First-principles data

LaAgSeS [R-3m] | r2SCAN+rVV10 | distance to the next valence band: 0.00 eV
SnRuS [P2_1/c] | r²SCAN | states at Fermi level with spin-orbit coupling: 0.42 per eV per atom
MoP4O12 [P-1] | r2SCAN+U | volume: 13.0 Å³/atom
SrPd5Sn2 [Immm], 119Sn Mössbauer spectroscopy | r²SCAN | isomer shift against CaSnO3 or SnO2 (Sn): 1.79 mm/s | quadrupole splitting (Sn): -1.10 mm/s | field gradient Vzz (Sn): 12.8 ×10²¹ V/m² | field gradient's asymmetry (Sn): 0.44